Calculated properties

When a C atom (in C5H10O2; bonded to 2 O and C, and to C of the surface) of reacted tBuCOOH (turned into C6H13O2 (with CH3 from the slab, on Si)) on a-SiO2 with 2.1 OSiMe3/nm² and 2.1 OH/nm² (0.69 nm⁻² coverage) is calculated with r²SCAN+rVV10 (remark: one small patch, and a learned potential made the glass; the surface is metastable, as it has a lower form; other products may be lower), the shortest bond length C-O is 1.41 Å, the longest bond length C-O is 1.42 Å, the bond length C-C is 1.55 Å, the bond length C-C (to the surface) is 1.52 Å and the height above the adsorbate-free surface's top heavy atom is -0.2 Å.
When the point defect La(Si) in TiSi2 in Cmcm (most favorable crystallographically distinct site) is calculated with PBEsol on r²SCAN geometries (remark: not checked against measurements), the solution energy (against bulk La and bulk Si) is 3.86 eV.
When Cr at the Ru(0001)/Ta-terminated WC-type TaN(0001) coincidence interface (Γ = 1/1.01 atoms/nm², 16:13 interface supercell, twisted by 13.9°, TaN lattice strained 2.2% and 2.2%) is calculated with RPBE (remark: not checked against measurements; an idealized interface, with no sites tried inside the TaN), the segregation energy from a substitutional site in bulk Ru (negative if bound) (most stable site) is -0.06 eV.
When Cl diffusing interstitially in TiAlN2 in I41/amd (at rest Cl takes a site of N and pushes that atom out, at the highest saddle for diffusion in three dimensions, Cl next to 2 Al and 2 Ti and 4 N, host N displaced off the lattice sites) is calculated with r2SCAN (remark: rough, from a coarse k-mesh), the relaxation volume is 28.5 Å³.
When a Ru atom (bonded to 8 C, and to W of the surface) of intact adsorbed RuCpEt(CO)2 on W(110) (clean surface) (0.88 nm⁻² coverage) is calculated with r²SCAN on r²SCAN+rVV10 geometries, the Bader charge of Ru (ground state) is 0.51 e, the Bader charge of Ru (with the core hole, counting its charge) is 0.17 e and the adsorbate's gain of Bader electrons with the core hole (which overstates the charge transfer) is 0.98.
We ran PBEsol on a random distribution of interstitial oxygen in TiAl in P4/mmm (concentration of 5.9 per 100 host sites) and found that its typical distance from O to the nearest O is 3.07 Å, its typical distance from O to the nearest Al is 1.83 Å, its typical distance from O to the nearest Ti is 2.05 Å, its typical distance from Al to the nearest Al is 2.78 Å, its typical distance from Al to the nearest Ti is 2.80 Å and its typical distance from Ti to the nearest Ti is 2.78 Å.
We ran r2SCAN on the point defect Re(Y) in YAl3N4 in Cm (alloy with an ordered atomic arrangement) and found that its distance from the Re atom to its nearest neighbour, N (charge +4) is 1.81 Å, its displacement of the Re atom from the lattice site (charge +4) is 0.04 Å, its distance from the Re atom to its nearest neighbour, N (charge +3) is 1.85 Å, its displacement of the Re atom from the lattice site (charge +3) is 0.02 Å, its distance from the Re atom to its nearest neighbour, N (charge +2) is 1.92 Å and its displacement of the Re atom from the lattice site (charge +2) is 0.10 Å.
When the reaction Ni* + 2 Cl* + 2 HNMe2(g) → Ni(NMe2)2(g) + 2 HCl(g) at the added Ni atom (originally bonded to 4 Cl) on NiCl2(10-14) with one added NiCl2 unit (1.44 nm² cell) is calculated with HSE06-D3(BJ)//r²SCAN+rVV10 (remark: r2SCAN+rVV10 missed its lab check on which materials etch; its electronic state is in doubt), the overall reaction energy per atom removed is 3.50 eV.